Simulation summary

According to r2SCAN+SOC, palladium gold tin antimonide (PdAuSnSb) (space group P3m1, no. 156) has an electronic density of states near the Fermi level (within about 0.2 eV) of 0.376 states/eV per atom and an average v_F of 8.872 10⁵ m/s.